Calculated properties

Compound  Space group  System  Functional  Remark  Result
Nb3Mo2Cu  Cmmm  -  MACE-MPA-0 (machine-learned potential)  without LO-TO splitting  ω_max(Γ) 222 cm-1
PtFeO4  Imm2, no. 44  -  PBEsol  -  electronic DOS in a window of about ±0.4 eV centered on the Fermi energy 0.445 states/eV per atom; highest spin magnetic moment among all atomic sites 1.321 Bohr magnetons
NiK3O2  P42/mnm, no. 136  -  LDA+SOC  -  calculated band gap 0.00 eV
Ca2Co3Cd  R-3m  spins parallel  LDA (VWN)  -  electronic DOS in a window of about ±0.2 eV centered on the Fermi energy 0.888 states/eV per atom; spin polarization near E_F -51.30 %; highest spin magnetic moment among all atomic sites 1.233 Bohr magnetons
GaCo3Fe2  C2/m, no. 12  -  PET-OMat-S (machine-learned potential)  -  cell volume per atom 11.7 A^3/atom
C16H10ZnN4O2  P-1  +2.4% uniaxial strain along [100], other dimensions held  HSE06+D3  -  calculated minimum vertical band gap 3.547 eV; strain-induced change in total energy -0.094 meV per atom; axial stress under uniaxial loading (tensile positive) 0.284 GPa
PbSrCu2Lu2S6  Amm2, no. 38  -  r2SCAN  doubtful  hole effective mass (harmonic mean over directions) 1.355 m_e
Zn2TlI5  C2, no. 5  on the lattice of CsZn2I5  HISS+SOC  -  calculated minimum vertical band gap 3.812 eV; hole effective mass (harmonic mean over directions) 1.414 m_e